When the neutral Ni(Ir) defect (next to 12 Ir) in Ir3Ni intermetallic (space group P-6m2) (simulation box of 36 atoms) is calculated with r2SCAN, the near-Fermi-level density of states (DOS, window half-width ≈ 0.4 eV) is 1.339 states/eV per atom. When the Ge(As) defect in NiAs-type aluminum arsenide (space group P6_3/mmc) (1 out of 36) is calculated with LDA, the near-Fermi-level density of states (DOS, window half-width ≈ 0.4 eV) is 0.257 states/eV per atom. We ran r2SCAN on HfTi5Ga6 intermetallic (space group Immm) and found that its near-Fermi-level density of states (DOS, window half-width ≈ 0.4 eV) is 0.639 states/eV per atom. In experiments on V2O3 (monoclinic, C2/c), the ordered moment is 1.2 μB (for V, low-temperature insulating phase). When V2O3 (vanadium(III) oxide) (space group R-3) is calculated with HSE06 (remark: doubtful: it relaxed to a cell whose proportions differ from the given one's by over 8%), the near-Fermi-level density of states (DOS, window half-width ≈ 0.4 eV) is 0.000 states/eV per atom and the largest local magnetic moment (spin contribution) is 1.741 μ_B. When the neutral V(Ga) defect (5-fold site) in LaZnGa3 intermetallic (space group P-1) (simulation box of 30 atoms) is calculated with r²SCAN+SOC, the near-Fermi-level density of states (DOS, window half-width ≈ 0.4 eV) is 0.336 states/eV per atom. We ran SCAN+rVV10 on the titanium nickel silicide TiNi2Si2 (space group I4/mmm) and found that its near-Fermi-level density of states (DOS, window half-width ≈ 0.4 eV) is 0.651 states/eV per atom. When the Sn(Ga) defect in Zr4ZnGa intermetallic (space group I422) (1 out of 4) is calculated with r²SCAN+SOC, the near-Fermi-level density of states (DOS, window half-width ≈ 0.4 eV) is 1.127 states/eV per atom. We ran HSE06 on a neutral Zr interstitial in ZrRhAl2 (space group P4/mmm) (32-atom cell) and found that its near-Fermi-level density of states (DOS, window half-width ≈ 0.4 eV) is 0.390 states/eV per atom. When the neutral Sb(Pd) defect (site 2 of 5) in scandium palladium antimonide Sc3Pd12Sb (space group P4/mmm) (simulation box of 32 atoms) is calculated with r²SCAN+D3(BJ)-ATM+SOC, the near-Fermi-level density of states (DOS, window half-width ≈ 0.4 eV) is 0.465 states/eV per atom. We ran PBEsol on the W(Zr) defect (site 3 of 3) in hafnium zirconium phosphide HfZr5P6 (space group C2/m) (1 out of 15) and found that its near-Fermi-level density of states (DOS, window half-width ≈ 0.4 eV) is 0.509 states/eV per atom. We ran AM05 on La2AgCu3 intermetallic (space group Fmmm) and found that its near-Fermi-level density of states (DOS, window half-width ≈ 0.4 eV) is 0.683 states/eV per atom. When Ga substituting for Al in AlTaC2 (space group P3m1) (1 in 9) is calculated with HSE06, the near-Fermi-level density of states (DOS, window half-width ≈ 0.4 eV) is 0.054 states/eV per atom. When the neutral V(Mo) defect (site 2 of 3) in Mo5Ag intermetallic (space group C2/m) (simulation box of 36 atoms) is calculated with HSE06, the near-Fermi-level density of states (DOS, window half-width ≈ 0.4 eV) is 0.514 states/eV per atom. We ran HSE06 on Co substituting for Ni in SrCuNiP2 (space group I-4m2) (1 in 5) and found that its near-Fermi-level density of states (DOS, window half-width ≈ 0.4 eV) is 0.248 states/eV per atom. When Ir2Ni3Cu3Al8 intermetallic (space group P4mm) is calculated with HSE06, the near-Fermi-level density of states (DOS, window half-width ≈ 0.4 eV) is 0.257 states/eV per atom. When the Cr(Mo) defect in niobium molybdenum silicide Nb2MoSi2 (space group P4/mbm) (1 out of 6) is calculated with vdW-DF, the near-Fermi-level density of states (DOS, window half-width ≈ 0.4 eV) is 0.652 states/eV per atom, the electron spin polarization in an energy window around EF is 1.69 % and the largest local magnetic moment (spin contribution) is 2.206 μ_B. When Ni2Se3 (space group R-3) is calculated with r2SCAN, the near-Fermi-level density of states (DOS, window half-width ≈ 0.4 eV) is 0.557 states/eV per atom. When NpSi2 (neptunium disilicide) (space group C2/c) is calculated with optPBE-vdW, the near-Fermi-level density of states (DOS, window half-width ≈ 0.4 eV) is 1.675 states/eV per atom and the largest local magnetic moment (spin contribution) is 3.519 μ_B. We ran r²SCAN+rVV10+SOC on the indium bismuth selenide In2BiSe4 (space group Imma) and found that its near-Fermi-level density of states (DOS, window half-width ≈ 0.4 eV) is 0.310 states/eV per atom. We ran r²SCAN+rVV10 on Sr2IrNi (space group R3m) and found that its near-Fermi-level density of states (DOS, window half-width ≈ 0.4 eV) is 1.137 states/eV per atom. When a vanadium atom occupying an Au lattice site in A15 Ta3Au (V doping level: 6.25%) is calculated with r2SCAN, the near-Fermi-level density of states (DOS, window half-width ≈ 0.4 eV) is 0.981 states/eV per atom. We ran LAK on the neutral Ta(As) defect (next to 4 As, 4 Ta and 1 V) in TaVSi2As2 (space group P4mm) (simulation box of 24 atoms) and found that its near-Fermi-level density of states (DOS, window half-width ≈ 0.4 eV) is 0.271 states/eV per atom. When the neutral Sb(Cu) defect in Sc4CuC2Sb (space group P-6m2) (simulation box of 32 atoms) is calculated with r²SCAN+SOC, the near-Fermi-level density of states (DOS, window half-width ≈ 0.4 eV) is 0.430 states/eV per atom. We ran HSE06 on the neutral V(Ba) defect (4-fold site) in barium arsenide Ba5As2 (space group P-1) (simulation box of 28 atoms) and found that its near-Fermi-level density of states (DOS, window half-width ≈ 0.4 eV) is 0.708 states/eV per atom. We ran MS0 on the Gd(Cd) defect in CdO (cadmium(II) oxide) (space group Fm-3m) (1 out of 16) and found that its near-Fermi-level density of states (DOS, window half-width ≈ 0.4 eV) is 0.037 states/eV per atom, its electron spin polarization in an energy window around EF is -0.10 %, its total spin moment ms of the cell is 6.997 μ_B and its largest local magnetic moment (spin contribution) is 6.814 μ_B. We ran vdW-DF-C09 on 1T-hafnium ditelluride (space group P-3m1) and found that its near-Fermi-level density of states (DOS, window half-width ≈ 0.4 eV) is 0.257 states/eV per atom. We ran PBEsol on the neutral V(Rh) defect (next to 2 Cr and 10 Rh) in CrRh8 intermetallic (space group I4/mmm) (simulation box of 27 atoms) and found that its near-Fermi-level density of states (DOS, window half-width ≈ 0.4 eV) is 1.178 states/eV per atom. We ran HSEsol on SrPtZn intermetallic (space group Pnma) and found that its near-Fermi-level density of states (DOS, window half-width ≈ 0.4 eV) is 0.272 states/eV per atom. When the S(N) defect (next to 3 Ti and 3 Zr) in zirconium titanium vanadium nitride ZrTi2VN4 (space group R-3m) (1 out of 16) is calculated with r²SCAN+D3(BJ)-ATM, the near-Fermi-level density of states (DOS, window half-width ≈ 0.4 eV) is 0.476 states/eV per atom, the electron spin polarization in an energy window around EF is 24.15 %, the total spin moment ms of the cell is 5.047 μ_B and the largest local magnetic moment (spin contribution) is 1.515 μ_B. We ran MS-B86bl on the neutral Ti(Cu) defect (site 2 of 2) in Ti5Cu3 intermetallic (space group P4/mmm) (simulation box of 32 atoms) and found that its near-Fermi-level density of states (DOS, window half-width ≈ 0.4 eV) is 0.902 states/eV per atom. When Fe6Co4PtNi intermetallic (space group P4mm) is calculated with rSCAN, the near-Fermi-level density of states (DOS, window half-width ≈ 0.4 eV) is 0.607 states/eV per atom, the electron spin polarization in an energy window around EF is -58.04 % and the largest local magnetic moment (spin contribution) is 3.213 μ_B. We ran OFR2 on the Tl(Al) defect (site 1 of 2) in ordered RhIn0.2Al0.8 (space group P4/mmm) (1 out of 16) and found that its near-Fermi-level density of states (DOS, window half-width ≈ 0.4 eV) is 0.279 states/eV per atom.